Simulation summary

Formula; Space group; Theory; Remark; net magnetic moment μ [Bohr magnetons per atom]
Pb16Zr3Ti12TeO48; I4mm; r2SCANh; -; 0.00
Sc4CuAl7; R-3m; DFT (r2SCAN); the magnetic order is undecided; 0.07
Ba4TiBi4; P-421c; r2SCAN+rVV10; -; 0.00
NiPt3; P4/mmm; DFT (r2SCAN); -; 0.51
Sr10As2Se7; P21/c; DFT (r2SCAN); -; 0.00
RaCN2; I4/mcm; r2SCAN+rVV10; -; 0.00
CsAgCdS2; Cccm; r2SCAN+rVV10; -; 0.00
ScHf3C4; C2/m; DFT (r2SCAN); -; 0.00
RbLiY2Ge2S6; P21/m; r2SCAN+rVV10; -; 0.00
MgIr5PtZnGa4; Imm2; DFT (r2SCAN); -; 0.00
MoHg7P12N; P63; r2SCAN+rVV10; the magnetic order is undecided; 0.00
Nb2MoBC2; Cmcm; DFT (r2SCAN); -; 0.00
K4SnSe4; Pnma; DFT (r2SCAN); -; 0.00
HfCu6Ga4Al2; Immm; DFT (PBEsol); -; 0.00
NaCaIr2O6; Pmmn; DFT (r2SCAN); the magnetic order is undecided; 0.24
Ba7SrPb6Ti2O24; Cm; hybrid DFT (HSE06); -; 0.00